Task: estimate the GGA-PBEsol result for β-GaS (P63/mmc) (remark: of the electrons alone, at long wavelengths).
Answer: refractive index 2.49 and birefringence 0.433
Measurements on it find a refractive index of 2.715 (at 633 nm).

Task: estimate the HSE result for stolzite (lead tungsten oxide) (remark: of the electrons alone, at long wavelengths).
Answer: refractive index 2.06 and birefringence 0.0518
Experimentally, it has a refractive index of 2.2 (stolzite, at 589 nm, natural mineral) and a size of the birefringence of 0.08 (stolzite, at 589 nm).

Q: What does r²SCAN give for zinc-blende AlAs (F-43m) (on the r2SCAN+rVV10 structure) (remark: of the electrons alone, at long wavelengths)?
A: The refractive index is 2.86 and the birefringence is 0.000.
In the lab, it shows a refractive index of 2.95 (at 850 nm).

Q: What does HSE06+D3 give for ZnY2BaO5 (Pnma) (remark: of the electrons alone, at long wavelengths)?
A: The refractive index is 1.99 and the birefringence is 0.0166.